{"formula": "amorphous In-Zn mixed oxide with a molar In-to-Zn ratio of 1:2", "case": "Zn atom (bonded to 4 O at 1.94 to 2.02 Å), defect-free, quenched sample 7", "xc": "DFT (r2SCAN)", "remark": "such values missed their lab check; a learned potential made the glass", "⁶⁷Zn C_Q [MHz]": 24.1, "ηQ": 0.42}
{"formula": "amorphous In-Ga-Zn oxide (In:Ga:Zn = 2:1:3)", "case": "Zn atom (bonded to 4 O at 1.92 to 2.06 Å), defect-free, quenched sample 4", "xc": "DFT (r2SCAN)", "remark": "such values missed their lab check; a learned potential made the glass", "⁶⁷Zn C_Q [MHz]": 13.0, "ηQ": 0.14}
{"formula": "amorphous Ga-Zn mixed oxide with a molar Ga-to-Zn ratio of 1:5", "case": "Zn atom (bonded to 4 O at 1.94 to 2.06 Å), defect-free, quenched sample 7", "xc": "HSE06 on r²SCAN geometries", "remark": "such values missed their lab check; a learned potential made the glass", "⁶⁷Zn C_Q [MHz]": -15.6}
{"formula": "amorphous Ga-Zn mixed oxide with a molar Ga-to-Zn ratio of 1:2", "case": "Zn atom (bonded to 4 O; 2.34 Å from the defect) at interstitial H (charge -1; as a hydroxyl; nearest metals Zn at 2.3 Å, Zn at 2.4 Å, Zn at 2.4 Å, Zn at 2.7 Å and Ga at 2.9 Å)", "xc": "HSE06 on r²SCAN geometries", "remark": "such values missed their lab check; a learned potential made the glass; it may ionize in a larger cell; metals trap two of the electrons, and in HSE06 such forms are almost never as stable as charge +1; includes a lasting rearrangement of the glass", "⁶⁷Zn C_Q [MHz]": 19.5}
{"formula": "amorphous In-Zn mixed oxide with a molar In-to-Zn ratio of 1:5", "case": "Zn atom (bonded to 4 O; 3.66 Å from the defect) at interstitial H (charge -1; as H on metal; nearest metals Zn at 1.6 Å, In at 1.9 Å, Zn at 2.2 Å, Zn at 3.1 Å and In at 3.2 Å)", "xc": "LAK on r²SCAN geometries", "remark": "such values missed their lab check; a learned potential made the glass; usually not the lowest form at this charge; includes a lasting rearrangement of the glass", "⁶⁷Zn C_Q [MHz]": 25.4}
{"formula": "amorphous Ga-Zn mixed oxide with a molar Ga-to-Zn ratio of 1:1", "case": "Zn atom (bonded to 4 O at 1.90 to 2.05 Å), defect-free, quenched sample 6", "xc": "HSE06 on r²SCAN geometries", "remark": "such values missed their lab check; a learned potential made the glass", "⁶⁷Zn C_Q [MHz]": -23.4}
{"formula": "amorphous In-Zn mixed oxide with a molar In-to-Zn ratio of 2:1", "case": "Zn atom (bonded to 4 O at 1.97 to 2.04 Å), defect-free, quenched sample 7", "xc": "DFT (r2SCAN)", "remark": "such values missed their lab check; a learned potential made the glass", "⁶⁷Zn C_Q [MHz]": 13.9, "ηQ": 0.49}
{"formula": "non-crystalline In–Ga–Zn oxide with [In]:[Ga]:[Zn] = 3:1:1", "case": "Zn atom (neighbours O at 1.89, 1.96 and 2.05 Å; H at 1.61 Å; nearest metal In at 2.93 Å; 1.61 Å from the defect) at interstitial H (charge -1; as H on metal; nearest metals Zn at 1.6 Å, In at 1.9 Å, In at 3.0 Å, In at 3.4 Å and In at 3.5 Å)", "xc": "HSE06 on r²SCAN geometries", "remark": "such values missed their lab check; a learned potential made the glass; usually not the lowest form at this charge", "⁶⁷Zn C_Q [MHz]": -24.9, "ηQ": 0.64}
{"formula": "amorphous In-Ga-Zn oxide (In:Ga:Zn = 5:1:3)", "case": "Zn atom (bonded to 5 O; to 4 O without the defect; 2.39 Å from the defect) at interstitial H (charge -1; as a hydroxyl; nearest metals Zn at 2.3 Å, Zn at 2.4 Å, In at 2.5 Å, Zn at 2.7 Å and Ga at 2.8 Å)", "xc": "DFT (r2SCAN)", "remark": "such values missed their lab check; a learned potential made the glass; the structure isn't a minimum in HSE06; it may ionize in a larger cell; metals trap two of the electrons, and in HSE06 such forms are almost never as stable as charge +1; includes a lasting rearrangement of the glass; the sign means little, as η is near 1", "⁶⁷Zn C_Q [MHz]": -14.5, "ηQ": 0.93}
{"formula": "amorphous In-Ga-Zn oxide (In:Ga:Zn = 2:1:2)", "case": "Zn atom (bonded to 5 O; 1.92 Å from the defect) at an O vacancy (charge +2; the missing O was bonded to 2 In, 1 Ga and 1 Zn; nearest metals Ga at 1.6 Å, Zn at 1.9 Å, In at 2.5 Å, In at 2.7 Å and In at 3.3 Å)", "xc": "DFT (r2SCAN)", "remark": "such values missed their lab check; a learned potential made the glass; includes a lasting rearrangement of the glass", "⁶⁷Zn C_Q [MHz]": -6.3, "ηQ": 0.75}
{"formula": "amorphous In-Zn oxide (In:Zn = 1:3)", "case": "Zn atom (bonded to 4 O; 3.86 Å from the defect) at an O vacancy with one H 2.1 Å away (charge -1; as H on metal; the missing O was bonded to 2 In and 2 Zn; the metals nearest to the vacant site are Zn at 1.7 Å, In at 2.0 Å, Zn at 2.3 Å, In at 2.6 Å and Zn at 2.6 Å)", "xc": "LAK on r²SCAN geometries", "remark": "such values missed their lab check; a learned potential made the glass; it may ionize in a larger cell; metals trap two of the electrons, and in HSE06 such forms are almost never as stable as charge +1", "⁶⁷Zn C_Q [MHz]": 14.5}
{"formula": "amorphous Ga-Zn oxide (Ga:Zn = 2:1)", "case": "Zn atom (bonded to 4 O at 1.91 to 2.01 Å), defect-free, quenched sample 6", "xc": "DFT (r2SCAN)", "remark": "such values missed their lab check; a learned potential made the glass", "⁶⁷Zn C_Q [MHz]": -13.0, "ηQ": 0.86}
{"formula": "non-crystalline In–Ga–Zn oxide with [In]:[Ga]:[Zn] = 1:3:6", "case": "Zn atom (bonded to 5 O; to 4 O without the defect; 3.98 Å from the defect) at interstitial H (charge -1; as a hydroxyl; nearest metals Zn at 2.6 Å, Zn at 2.6 Å, Zn at 2.6 Å, Ga at 2.7 Å and Zn at 2.7 Å)", "xc": "LAK on r²SCAN geometries", "remark": "such values missed their lab check; a learned potential made the glass; metals trap two of the electrons, and in HSE06 such forms are almost never as stable as charge +1; includes a lasting rearrangement of the glass; the sign means little, as η is near 1", "⁶⁷Zn C_Q [MHz]": -13.7}
{"formula": "amorphous Ga-Zn mixed oxide with a molar Ga-to-Zn ratio of 5:1", "case": "Zn atom (bonded to 3 O and 1 H; to 4 O without the defect; 1.73 Å from the defect) at an O vacancy holding two H (charge 0; as two H on metals; the missing O was bonded to 2 Ga and 1 Zn; nearest metals Ga at 1.7 Å, Ga at 1.9 Å, Zn at 2.0 Å, Ga at 3.0 Å and Ga at 3.2 Å)", "xc": "LAK on r²SCAN geometries", "remark": "such values missed their lab check; a learned potential made the glass", "⁶⁷Zn C_Q [MHz]": 24.6}
{"formula": "amorphous In-Ga-Zn oxide (In:Ga:Zn = 1:4:1)", "case": "Zn atom (bonded to 4 O; 2.41 Å from the defect) at interstitial H (charge +1; as a hydroxyl; nearest metals Ga at 2.2 Å, Zn at 2.4 Å, Ga at 2.7 Å, In at 2.8 Å and In at 2.9 Å)", "xc": "DFT (r2SCAN)", "remark": "such values missed their lab check; a learned potential made the glass", "⁶⁷Zn C_Q [MHz]": -19.7, "ηQ": 0.70}
{"formula": "non-crystalline In–Ga–Zn oxide with [In]:[Ga]:[Zn] = 10:1:1", "case": "Zn atom (bonded to 4 O at 1.92 to 2.03 Å), defect-free, quenched sample 5", "xc": "HSE06 on r²SCAN geometries", "remark": "such values missed their lab check; a learned potential made the glass", "⁶⁷Zn C_Q [MHz]": 19.4}
{"formula": "amorphous In-Zn mixed oxide with a molar In-to-Zn ratio of 1:1", "case": "Zn atom (bonded to 4 O; 2.47 Å from the defect) at interstitial H (charge +1; as a hydroxyl; nearest metals Zn at 2.5 Å, Zn at 2.5 Å, In at 2.6 Å, Zn at 2.9 Å and Zn at 2.9 Å)", "xc": "LAK on r²SCAN geometries", "remark": "such values missed their lab check; a learned potential made the glass", "⁶⁷Zn C_Q [MHz]": -25.9}
{"formula": "amorphous In-Ga-Zn oxide (In:Ga:Zn = 2:1:1)", "case": "Zn atom (bonded to 4 O; 3.20 Å from the defect) at an O vacancy holding one H (charge -1; as H on metal; the missing O was bonded to 2 In and 1 Ga; nearest metals In at 2.0 Å, In at 2.1 Å, Ga at 2.1 Å, Zn at 2.7 Å and Zn at 3.2 Å)", "xc": "HSE06 on r²SCAN geometries", "remark": "such values missed their lab check; a learned potential made the glass; it may ionize in a larger cell; metals trap two of the electrons, and in HSE06 such forms are almost never as stable as charge +1", "⁶⁷Zn C_Q [MHz]": 34.6}
{"formula": "amorphous In-Ga-Zn oxide (In:Ga:Zn = 5:1:6)", "case": "Zn atom (bonded to 4 O at 1.94 to 2.01 Å), defect-free, quenched sample 7", "xc": "DFT (r2SCAN)", "remark": "such values missed their lab check; a learned potential made the glass", "⁶⁷Zn C_Q [MHz]": -11.5, "ηQ": 0.88}
{"formula": "amorphous In-Ga-Zn oxide (In:Ga:Zn = 3:1:2)", "case": "Zn atom (bonded to 6 O; 3.58 Å from the defect) at an O vacancy (charge 0; the missing O was bonded to 1 In and 2 Zn; nearest metals Zn at 1.7 Å, Zn at 1.8 Å, In at 1.8 Å, In at 3.2 Å and Ga at 3.5 Å)", "xc": "LAK on r²SCAN geometries", "remark": "such values missed their lab check; a learned potential made the glass", "⁶⁷Zn C_Q [MHz]": 12.4}
{"formula": "amorphous In-Ga-Zn oxide (In:Ga:Zn = 1:1:4)", "case": "Zn atom (bonded to 4 O; 3.60 Å from the defect) at an O vacancy holding two H (charge +2; as one H on metal and a hydroxyl; the missing O was bonded to 1 In, 1 Ga and 2 Zn; nearest metals Ga at 1.9 Å, Zn at 2.0 Å, In at 2.6 Å, Ga at 3.3 Å and Zn at 3.5 Å)", "xc": "DFT (r2SCAN)", "remark": "such values missed their lab check; a learned potential made the glass; the structure isn't a minimum in HSE06", "⁶⁷Zn C_Q [MHz]": -28.5, "ηQ": 0.36}
{"formula": "amorphous In-Zn mixed oxide with a molar In-to-Zn ratio of 5:1", "case": "Zn atom (bonded to 5 O; 2.56 Å from the defect) at interstitial H (charge -1; as a hydroxyl; nearest metals Zn at 2.3 Å, Zn at 2.6 Å, In at 2.7 Å, In at 2.7 Å and In at 3.0 Å)", "xc": "DFT (r2SCAN)", "remark": "such values missed their lab check; a learned potential made the glass; it may ionize in a larger cell; metals trap two of the electrons, and in HSE06 such forms are almost never as stable as charge +1; includes a lasting rearrangement of the glass", "⁶⁷Zn C_Q [MHz]": 24.6, "ηQ": 0.11}
{"formula": "non-crystalline In–Ga–Zn oxide with [In]:[Ga]:[Zn] = 3:2:1", "case": "Zn atom (bonded to 5 O; 2.98 Å from the defect) at an O vacancy (charge +2; the missing O was bonded to 2 In, 1 Ga and 1 Zn; nearest metals In at 2.4 Å, In at 2.5 Å, Ga at 2.6 Å, Zn at 2.9 Å and Zn at 3.0 Å)", "xc": "HSE06 on r²SCAN geometries", "remark": "such values missed their lab check; a learned potential made the glass", "⁶⁷Zn C_Q [MHz]": 30.5}